crystal & case & theory & remark & energy of the most strongly bound state found (relative to the separated reactants) [eV] \\
\hline
m-ZrO$_{2}$(-111) fluorinated to 18.0 F per nm² & ligand transfer F* + SnCl4 → Cl* + SnFCl3, which hands Cl to a top Zr atom (originally bonded to 5 F and 3 O), in-plane supercell area: 1.33 nm2 & r²SCAN+rVV10 & not checked against measurements; the starting site has a lower form; the surface is metastable, as it has a lower form & -0.71 \\
(010) surface of fluorinated β-Ga$_{2}$O$_{3}$, 11.6 F atoms/nm² & ligand transfer F* + TiCl4 → Cl* + TiFCl3, which hands Cl to a top Ga atom (originally bonded to 3 F and 2 O; already with 2 Cl in place of as many F), in-plane supercell area: 1.37 nm2 & RPBE//r²SCAN+rVV10 & not checked against measurements; the surface is metastable, as it has a lower form & -0.20 \\